La₂RuIrP₂O₂ (P4̄m2, no. 115), P_Ir⁰, 32-atom cell, from the pure elements / PET-OMAD-S (machine-learned potential) / formation enthalpy 2.46 eV
Ca₃ZnIn₄N₄ (I4mm, no. 107) / GGA-PBEsol / heat of formation -0.36 eV/atom
Ta₂MoZn (P4/mmm, no. 123), Zn_Ta⁰, 32-atom cell / HSEsol / electronic DOS in a window of about ±0.4 eV centered on the Fermi energy 0.452 states/eV per atom
Ba₂BiNbO₆(010) (C2/m, no. 12), 12.0 Å film / HISS / VBM depth below vacuum 6.23 eV
cotunnite hafnium oxide, Re_Hf, 1 in 8 / GGA-PBEsol (remark: doubtful: differences from other cells or methods may come from unequal k-meshes, smearings or other settings) / largest atomic spin magnetic moment 1.561 Bohr magnetons
Hf₂TiNbN₄ (R3m, no. 160) / HSE (remark: doubtful: it includes the strain energy of another functional's geometry) / heat of formation -1.58 eV/atom
delafossite LaCuO2 (R-3m), Pd substituting for Cu, 1 in 8 / optPBE-vdW / M_tot per cell 1 Bohr magnetons / largest atomic spin magnetic moment 0.518 Bohr magnetons
SnSb₂Te₄ (R3̄m, no. 166), Se_Te (3-fold site), 1 in 16 / optB88-vdW (remark: doubtful: it includes the strain energy of another functional's geometry) / substitution energy E_sub -0.14 eV
Fe₃Si₄(010) (C2/m, no. 12), 5.4 Å film / r²SCAN (remark: doubtful) / surface energy 1.87 J/m^2
Pt2Se3Te (P21/m), sheet, 3 layers / r2SCAN+D3(BJ) / mean nearest-neighbour distance 2.538 Å / thickness excluding van der Waals radii 29.60 Å / avg. interlayer spacing 10.63 Å
In₄NPAs₂ (Pm, no. 6), Cd_In (site 1 of 4), 1 in 16 / r2SCAN+SOC (remark: doubtful: it includes the strain energy of another functional's geometry) / substitution energy E_sub 1.00 eV
Au3In5Sb (Imm2), (100) surface, 9.3 Å film / GGA-PBEsol / work function Φ 4.38 eV
Ta₄Cr, film, in (100) orientation,, about 7 Å thick ({210} on the underlying cubic axes) / GGA-PBEsol / lattice parameter a 3.156 Å / b 7.214 Å / mean nearest-neighbour distance 2.624 Å / thickness excluding van der Waals radii 6.236 Å
HfTaS2Se2, sheet / r2SCAN+rVV10 (remark: doubtful) / work function Φ 4.93 eV
MgPb₂Se₃(101̄0) (P3̄m1, no. 164), 10.8 Å film / HSE / mean nearest-neighbour distance 2.744 Å / distance between the top and bottom atomic planes of the slab 10.00 Å / minimum interatomic distance 2.440 Å
InGa₂AlSb₄ (I4̄, no. 82), Sb_Al⁰, 32-atom cell, from the pure elements / HSE (remark: doubtful: it includes the strain energy of another functional's geometry) / formation enthalpy 2.16 eV